[DFT-PBE] Zr5CuPb3 (P63/mcm), at 1 GPa: density of states within about 0.4 eV of the Fermi energy = 0.778 states/eV per atom
[rVV10] GeBi2Ga2Te7 (P-3m1): density = 6.656 g/cm³, average nearest-neighbor distance ⟨dNN⟩ = 2.995 Å, cell parameter a = 4.312 Å, cell parameter along the c axis = 23.60 Å, Ga-site bond length averaged over the 6 nearest neighbours = 2.997 Å
[DFT-PBEsol] monoclinic IrCu5 (C2/m, No. 12): enthalpy of formation = 0.07 eV per atom
[DFT-r2SCAN] Cs2RbAsBr6 (Fm-3m), +1% biaxial strain in the (001) plane: density = 3.675 g/cm³, average nearest-neighbor distance ⟨dNN⟩ = 3.010 Å, min. Br–1NN distance = 2.641 Å, longest Br–X distance (X = first-shell neighbor) = 2.658 Å, perpendicular strain ε⊥ along the (001) normal = -0.186 %